Calculated properties

Formula & Symmetry & Case & Method & Workfunction [eV] \\
\hline
orthorhombic Cs1 Cu3 O4 & Cmmm, no. 65 & (001)-oriented surface & r2SCAN & 2.71 \\
tetragonal Cu1 Ni1 Zn2 & P4/mmm, no. 123 & (102)-oriented surface, no spin & r2SCAN & 4.81 \\
tetragonal As2 Ni1 Rh1 Tb1 & P4/nmm, no. 129 & (100)-oriented surface, no spin & r2SCAN & 4.25 \\
hexagonal Cu1 La1 Si1 & P63/mmc, no. 194 & (11-24)-oriented surface & r2SCAN & 3.23 \\